DFT results

PET-OMat-S (machine-learned potential) gives tetragonal intermetallic V₄Ru₄Ni₅ (I4/m, no. 87) an E_form of -0.14 eV/atom.
LDA predicts that hexagonal ordered InTe₀.₅Se₀.₅ (P6₃mc, no. 186) (remark: doubtful: it includes the strain energy of another functional's geometry) has an E_form of -0.34 eV/atom.
PBEsol gives rhombohedral Mg₄HfZr₃Cu₃AgIn₄ (R3m, no. 160) an E_form of -0.11 eV/atom.
HSE06 predicts that monoclinic Na₄Al₂Sc₂Te₅Se₃ (Cm, no. 8) has an E_form of -1.17 eV/atom.
TM gives V2B3 (Cmcm) (remark: doubtful: it includes the strain energy of another functional's geometry) an E_form of -0.89 eV/atom. When it is measured, the formation enthalpy is -345.18 kJ/mol (298 K).
PBEsol predicts that monoclinic intermetallic Ti₅Zn₂Ga₅ (C2/m, no. 12) has an E_form of -0.41 eV/atom.
PBEsol gives tetragonal intermetallic Hf₂Ru (P4/mmm, no. 123) an E_form of -0.48 eV/atom.
PET-MAD-S 1.6 (machine-learned potential) gives orthorhombic BiSb₂Au₃F₁₈ (Immm, no. 71) an E_form of -1.88 eV/atom.
rVV10 gives a sheet of Hf2ZrTiSe8 (C2/m) (1 layer) an E_form of -1.12 eV/atom.
r2SCAN+SOC predicts that tetragonal intermetallic SrCa₂Au₃ (P4/mmm, no. 123) has an E_form of -0.80 eV/atom.
LDA predicts that W2AlGe3 (Amm2) (remark: doubtful: it includes the strain energy of another functional's geometry) has an E_form of -0.08 eV/atom.
LDA gives orthorhombic calcium nickel phosphide (CaNi₂P₄) (Fddd, no. 70) (remark: doubtful: it includes the strain energy of another functional's geometry) an E_form of -0.68 eV/atom.